Calculated properties

PET-OMat-S (machine-learned potential) predicts that Au₃Zn (#221) has a polycrystalline shear modulus in the Voigt-Reuss-Hill approximation of 17.17 GPa, a Hill Young's modulus E_H of 49.25 GPa, an elastic modulus C11 of 137.1 GPa, an elastic modulus C12 of 119.7 GPa, an elastic modulus C44 of 26.91 GPa and a Poisson's ratio ν_H in the Hill approximation of 0.435.
PET-OMAD-S+D3(BJ) (machine-learned potential) predicts that CsKNiF₆ (#216) has a polycrystalline shear modulus in the Voigt-Reuss-Hill approximation of 8.07 GPa, a Hill Young's modulus E_H of 21.50 GPa, an elastic modulus C11 of 31.64 GPa, an elastic modulus C12 of 16.06 GPa and an elastic modulus C44 of 8.27 GPa.